{"compound": "hydroxylated (-111) surface of monoclinic HfO2, bearing 2.3 terminal and 2.3 bridging OH groups per square nanometre", "system": "reaction O-Zr(C5H5)(NMe2)2* + H2O → O-Zr(C5H5)(NMe2)(OH)* + HNMe2 (co-reactant's ligand exchange; following O-H* + ZrCp(NMe2)3 → O-Zr(C5H5)(NMe2)2* + HNMe2; the grafted Zr is bonded to two O of the surface), 1.31 nm² supercell", "method": "r²SCAN+rVV10", "remark": "not checked against measurements", "E_ads before reaction (negative = bound) [eV]": -1.35, "reaction energy from separated reactants to separated products [eV]": -1.05, "reaction energy excluding product desorption (separated reactants to adsorbed products) [eV]": -0.08}
{"compound": "quartz (O2Si)", "space_group": "P3221", "system": "boron on the silicon site neighboring sulfur on the oxygen site, charge 0, spin 1/2, about C1 symmetry, nucleus: O with 2 Si at 1.61 to 1.62 Å, 2.96 Å from the atom with the most spin", "method": "DD-PBE0 on HSE06 geometries", "Fermi contact hyperfine coupling a_iso of ¹⁷O [MHz]": -2.44, "¹⁷O anisotropic hfi parameter (A∥ − a)/2 [MHz]": -3.08, "¹⁷O quadrupole coupling constant [MHz]": -5.28, "local spin population from Voronoi analysis [electrons]": 0.017}
{"compound": "HBr(ad) → Br(ad) + H(ad) on the Si-terminated tetragonal WSi2(112) slab pre-dosed with 6.4 Br per nm²", "system": "supercell area of 1.24 nm²", "method": "rev-vdW-DF2", "remark": "this method missed its lab check on clean surfaces' barriers; the surface itself rearranges; the layer has a lower arrangement that the search missed", "barrier height from the adsorbed reactant to the transition state [eV]": 0.47}
{"compound": "amorphous In2O3", "system": "9 O atoms (those within 4 Å of the defect) at an O vacancy (charge +2; the missing O was bonded to 3 In; nearest metals In at 2.1 Å, In at 2.2 Å, In at 2.5 Å, In at 3.4 Å and In at 3.8 Å)", "method": "r²SCAN", "remark": "not checked against measurements; a learned potential made the glass; without the cell's charged background, about 0.2 eV higher per unit of positive charge", "mean O 1s binding energy shift in the initial-state approximation, relative to the same atoms without the defect [eV]": 0.26}
{"compound": "4H-CSi", "system": "osmium on the silicon site, 4H polytype, charge -1, spin 1/2, on the hexagonal site of Si, about Cs symmetry, nucleus: C with 4 Si at 1.88 to 1.90 Å, 4.77 Å from the atom with the most spin", "method": "HSE", "A_iso(¹³C) [MHz]": 15.1, "¹³C anisotropic hyperfine parameter b (A∥ = a + 2b) [MHz]": 0.72, "local spin population from Voronoi analysis [electrons]": 0.009, "PAW-sphere s spin population of the atom [electrons]": 0.002, "p-orbital spin population in the atom's PAW sphere [electrons]": 0.004}
{"compound": "reaction Rh(acac)(cod)* → Rh(CH3C(O)CHC(CH2)O)(cod)* + H* on Rh(111) precovered with 10.2 Si per nm²", "system": "1.57 nm² cell, acac: acetylacetonate, cod: 1,5-cyclooctadiene", "method": "harmonic transition-state theory on RPBE//rev-vdW-DF2", "remark": "a bond is so stretched that an adsorbate may be little more than its pieces; an adsorbed state may be short-lived; may be too fast, as any rise to the separated fragments isn't counted", "log10(k_1/s⁻¹), forward step, T = 200 °C": 0.4, "log10(k_1/s⁻¹), forward step, T = 300 °C": 2.6, "log10(k_1/s⁻¹), forward step, T = 400 °C": 4.2}
{"compound": "rutile (O2Ti)", "system": "iron on the titanium site, net magnetization 4 μB (q = 0), 5 μB (q = -1)", "method": "r²SCAN", "remark": "the carrier changes its orbital on the way; depends on the cell's size; the host also self-traps holes; from an extrapolated curve; such barriers missed their lab check, and real ones can be far lower", "classical thermal barrier for hole capture from the 1D configuration-coordinate model, starting charge state -1 [eV]": 0.04}
{"compound": "gas-phase dissociative ionization of the NbF5–pyridine complex to the pyridine radical cation, neutral NbF5 and 2 electrons", "system": "py: pyridine", "method": "ωB97M-V//ωB97X-D3(BJ)", "remark": "not checked against measurements", "reaction threshold energy from thermochemistry at 0 K [eV]": 10.44}
{"compound": "CH3CH2I* → CH3CHI* + H* on Ru(0001) precovered with 1.3 hfac nm⁻²", "system": "1.59 nm² cell, hfac: hexafluoroacetylacetonate", "method": "rev-vdW-DF2", "remark": "this method missed its lab check on clean surfaces' barriers; only an estimate, as no saddle converged; the clean surface's cell may differ in width; the clean surface's value is doubtful; further bonds break past the saddle", "ΔΔE_TS (covered − clean, each vs. gas phase) [eV]": 0.18}
{"compound": "reaction Ir(MeCp)(chd)* → Ir(MeCp)* + chd* on Ir(100)", "system": "chd: 1,3-cyclohexadiene", "method": "RPBE//rev-vdW-DF2", "remark": "this method puts whole depositions too far uphill; an adsorbate's ring lies on the surface, and has nearly left its metal", "Δ_rE for separately adsorbed species [eV]": -1.49}
{"compound": "Ti_Ga defect near the interface between amorphous Al2O3 and the amorphous InGaZnO4 beneath it", "system": "distance to interface 2 = 0.5 Å, in a-InGaZnO4, O coordination number 5", "method": "r²SCAN", "remark": "one site in one model; shallow levels aren't counted", "stable defect charge from VBM to CBM of amorphous InGaZnO4 [e]": 1}
{"compound": "diamond cubic Si", "system": "substitutional gold atom neighboring a substitutional germanium atom, charge 0, spin 3/2, about C3v symmetry, nucleus: Si with 4 Si at 2.36 Å, 5.94 Å from the atom with the most spin, mean of 6 alike", "method": "HSE", "remark": "the ground state is unsure; the isotropic part lacks core polarization", "²⁹Si principal hyperfine coupling constant (smallest in magnitude) [MHz]": -5.70, "²⁹Si principal hyperfine coupling constant (intermediate in magnitude) [MHz]": -5.87, "²⁹Si A-tensor eigenvalue of greatest magnitude [MHz]": -10.4}